hydroxylated monoclinic HfO2(-111) surface (2.3 terminal OH/nm², 2.3 bridging OH/nm²), Hf atom (in C8H13HfO; bonded to O and 6 C, and to 2 O of the surface) of the adsorbed product of the step O-H* + Hf(MeCp)2Me(OMe) → O-Hf(MeCp)Me(OMe)* + MeCpH, surface coverage 0.76 nm⁻²
functional: r2SCAN ΔSCF on r2SCAN+rVV10 geometries
remark: not checked against measurements; the product may have lower forms; less sure for a transition metal in a compound
core-level Hf 4f7/2 binding-energy shift (relative to Hf bonded to O and 11 C in gaseous Hf(MeCp)2Me(OMe)): 0.18 eV
initial-state part of the Hf 4f7/2 shift (relative to Hf bonded to O and 11 C in gaseous Hf(MeCp)2Me(OMe)): 0.99 eV
final-state (screening) part of the Hf 4f7/2 shift (relative to Hf bonded to O and 11 C in gaseous Hf(MeCp)2Me(OMe)): -0.81 eV